Simulation summary

Within r²SCAN, monoclinic Y₃CO in C2 is found to have a theoretical band gap of 0.00 eV.
orthorhombic Rb₂BeSnTe₄ in Fddd was studied in r2SCAN+rVV10, where its E_form equals -0.67 eV/atom.
Within r2SCAN+rVV10, MgCdI4 in P-3m1 is found to have an E_form of -0.96 eV/atom.
cubic Ba₂ZnTaO₆ in Fm-3m was studied in r2SCAN+rVV10, where its shear modulus of elasticity equals 60 GPa and its elastic modulus equals 156 GPa.
triclinic KSrBiTeO₆ in P-1 was studied in HSE06, where its theoretical minimum direct energy gap equals 3.45 eV.
Within r²SCAN, a (110)-oriented orthorhombic SrAl₃ surface in Cmcm is found to have a work function φ of 3.01 eV.
Within PBEsol, monoclinic Ra₄PdPt₄Cd in C2/m is found to have a shear modulus of elasticity of 24 GPa and an elastic modulus of 65 GPa.
hexagonal Ba₃MgTe₂S₃ in P6₃/m was studied in r2SCAN+rVV10, where its total magnetic moment per atom equals 0.00 μB/atom.
hexagonal RuB in P6₃/mmc was studied in r²SCAN, where its cell volume per atom equals 10.1 A^3/atom.
triclinic Ni₉O₁₀ in P-1 was studied in r2SCAN+U, where its shear modulus of elasticity equals 98 GPa and its elastic modulus equals 250 GPa.
rhombohedral LiAgCl₂ in R-3m was studied in r2SCAN+rVV10, where its cell volume per atom equals 18.8 A^3/atom.
Li5Cu2Si2 in P-3m1 was studied in r²SCAN, where its E_form equals -0.21 eV/atom.
Within phonons alone in r2SCAN, at 300 K, hexagonal Nb₅As₄Se in P-6m2 (spin-orbit: if heavy) is found to have a resistivity due to phonon scattering at room temperature, calculated with the r2SCAN functional and any correction for spin-orbit interaction of 26.92 uOhm cm and an electronic mean free path ℓ at room temperature from r²SCAN, with any spin–orbit coupling correction included of 12.6 nm.
Rb9In4As7 in P-1 was studied in r2SCAN+rVV10, where its shear modulus of elasticity equals 9 GPa and its elastic modulus equals 24 GPa.
Be2TeSe in P-4m2 was studied in r2SCAN+rVV10, where its E_form equals -0.66 eV/atom.
CrCl2 in Pnnm was studied in HSE06, where its theoretical minimum direct energy gap equals 3.67 eV.
tetragonal SrHgTi₂O₆ in P4₂mc was studied in r2SCANh (remark: without LO-TO splitting), where its ω_max(Γ) equals 798 1/cm.
trigonal MgZn₂As₂ in P-3m1 was studied in HSEsol, where its high-frequency dielectric constant ε∞ equals 12.15, its frequency of the softest optical mode at the Brillouin-zone center equals 80 1/cm and its top of the phonon spectrum at Γ with the LO–TO correction applied equals 279 1/cm.
Y2Be2SiO7 in P-421m was studied in r²SCAN, where its mass density equals 4.42 g/cm3, its decomposition energy ΔEd (compound minus competing phases) equals -18 meV/atom and its energy of cohesion equals 6.81 eV/atom. As measured, it has a density of 4280 kg/m³.
hexagonal Hf₂ZrO₃ in P-62m was studied in r²SCAN, where its mass density equals 10.89 g/cm3, its decomposition energy ΔEd (compound minus competing phases) equals 44 meV/atom and its energy of cohesion equals 7.33 eV/atom.
Within AMSET (r2SCAN's bands fitted to HSE06's, with spin-orbit coupling), hexagonal GeSiBr in P6₃/mmc (temperature: 300, bands: hse06, carriers: electrons, doping: 19) is found to have an electron mobility at room temperature (AMSET) of 631 cm2/V·s, an electron mobility μe at room temperature along the second-highest-mobility axis (AMSET) of 946 cm2/V·s, a Fröhlich scattering fraction for electrons in the impurity-free crystal at room temperature of 73 %, an electron POP scattering rate at room temperature (undoped crystal) of 13.0 per ps, a μe (n = 10¹⁹ cm⁻³, 300 K, AMSET) of 298 cm2/V·s and an AMSET n-type conductivity at room temperature for n = 10¹⁹ cm⁻³ of 478 S/cm.
tetragonal Li₂PdH₄ in I4/mmm was studied in r²SCAN, where its total magnetic moment per atom equals 0.00 μB/atom.
Within r2SCAN+rVV10, monoclinic KMg₂BiSe in P2₁/m is found to have a mass density of 4.12 g/cm3, a decomposition energy ΔEd (compound minus competing phases) of 27 meV/atom and an energy of cohesion of 2.90 eV/atom.
Within r2SCAN+rVV10, a (10-1)-oriented monoclinic In₂TiS₅ surface in C2/m (remark: may be polar) is found to have a surface energy per unit area of 0.55 J m-2.